DFT results

unsupported (101) nanosheet comprising 8 cationic layers of orthorhombic Pca21-ZrO2, polar axis along c, under +1.5% biaxial strain, clean surfaces by r²SCAN+rVV10 (remark: not checked against measurements; it may have no barrier to the lower form; only metastable; the k-mesh can miss a band edge) → ionisation energy (polarization's positive face) 5.39 eV, ionisation energy (polarization's negative face) 6.65 eV, electron affinity (polarization's positive face) 1.93 eV, electron affinity (polarization's negative face) 3.18 eV, calculated band gap (counting any surface states) 3.47 eV
unsupported (100) nanosheet comprising 6 cationic layers of orthorhombic Pca21-HfO2, polar axis ∥ c, uncapped, with in-plane lattice relaxation, areas quoted as cut by one-shot HSE06 on r²SCAN+rVV10 orbitals and geometries (remark: not checked against measurements; the film left that phase as it relaxed, and what it became depends on the search; the k-mesh can miss a band edge) → ionisation energy (mean of both faces) 9.28 eV, electron affinity (mean of both faces) 3.29 eV, calculated band gap (counting any surface states) 5.98 eV
a free-standing (001) film of 8 cation layers cut from polar orthorhombic (Pca21) Hf0.5Zr0.5O2, polar axis c, Hf and Zr in alternate planes, 1×2 cell, with 1 × (O²⁻ added on the positive face and O²⁻ taken off on the negative face) per 53 Å² cell by r²SCAN+rVV10 (remark: not checked against measurements; the k-mesh can miss a band edge) → ionisation energy (polarization's positive face) 7.09 eV, ionisation energy (polarization's negative face) 7.51 eV, electron affinity (polarization's positive face) 3.56 eV, electron affinity (polarization's negative face) 3.98 eV, calculated band gap (counting any surface states) 3.53 eV
freestanding (100) film of orthorhombic TiO2 (brookite, space group Pbca) with a thickness of 6 cation layers, HF adsorbed on both surfaces at 1 per 28 Å² each, indexed to lattice parameters 9.2, 5.4 and 5.1 Å by HSE06 on r²SCAN+rVV10 geometries (remark: not checked against measurements; sensitive to the arrangement of H; the k-mesh can miss a band edge) → ionisation energy (mean of both faces) 9.04 eV, electron affinity (mean of both faces) 5.13 eV, calculated band gap (counting any surface states) 3.91 eV
a free-standing (110) film of 4 cation layers cut from rutile (P42/mnm) SnO2, in-plane lattice relaxed, with areas as cut, bare by one-shot HSE06 on r²SCAN+rVV10 orbitals and geometries (remark: not checked against measurements; the k-mesh can miss a band edge) → ionisation energy (mean of both faces) 8.75 eV